Simulation summary

Within r²SCAN, NbMoV2Se8 in Pmmm is found to have a density of states within about 0.4 eV of the Fermi level of 0.650 states/eV per atom and a spin polarisation near the Fermi level of 51.16 %.
Within LDA, hexagonal Ta5NbC6 in P-6, No. 174 (at 6 GPa) is found to have a density of states within about 0.4 eV of the Fermi level of 0.513 states/eV per atom.
Within LDA, Hf3Ti5N8 in P2/m is found to have a density of states within about 0.4 eV of the Fermi level of 0.396 states/eV per atom.
Within GGA-PBE, cubic CrC in Fm-3m, No. 225 is found to have a density of states within about 0.4 eV of the Fermi level of 1.045 states/eV per atom.
Within GGA-PBE, orthorhombic ordered Ta0.25Nb0.75C in Pmm2, No. 25 (on the lattice of TaNb3N4) is found to have a density of states within about 0.4 eV of the Fermi level of 0.262 states/eV per atom.
Within SCAN, tetragonal NiPd in P4/mmm, No. 123 (P4/mmm order with 22% unlike pairs) is found to have a density of states within about 0.4 eV of the Fermi level of 1.117 states/eV per atom, a spin polarisation near the Fermi level of -57.47 % and a largest spin moment on one atom of 0.867 μB.
trigonal In6N5P in P3m1, No. 156 was studied in r²SCAN, where its density of states within about 0.4 eV of the Fermi level equals 0.059 states/eV per atom.
Within GGA-PBE, Ti4Mo4C5 in Cm (+2% biaxial strain in the (010) plane) is found to have a density of states within about 0.4 eV of the Fermi level of 0.540 states/eV per atom, an energy relative to the unstrained cell of 12.71 meV/atom and a mean in-plane stress, positive in tension of 8.202 GPa.